Calculated properties

Crystal	Case	Method	Remark	Quadrupole coupling C_Q of ¹⁷O [MHz]	Field-gradient asymmetry η
amorphous InGaZnO4 of low density (5.24 g/cm³)	O atom (bonded to 2 In and 1 Zn; to 2 In and 2 Zn without the defect; 2.39 Å from the defect) at an O vacancy holding one H (charge -1; as H on metal; the missing O was bonded to 2 In and 1 Zn; nearest metals In at 1.6 Å, In at 1.8 Å, Zn at 2.2 Å, Zn at 2.6 Å and In at 3.4 Å)	DFT (r2SCAN)	such values missed their lab check; a learned potential made the glass; metals trap two of the electrons, and in HSE06 such forms are almost never as stable as charge +1	3.57	0.43